Simulation summary

With rev-vdW-DF2, we obtain for the reaction CH3N(CH3)CH2CH2NCH* → CH3N(CH3)CH2CH2N* + CH* on Al-terminated Ni2Al3(10-11) a breaking C-N bond distance at the TS of 2.20 Å, an imaginary frequency of the transition state (magnitude, rigid slab) of 285 1/cm, a Q_ads^TS (Bader, net) of -3.03 e and a zero-point energy correction to the forward activation energy of -0.08 eV.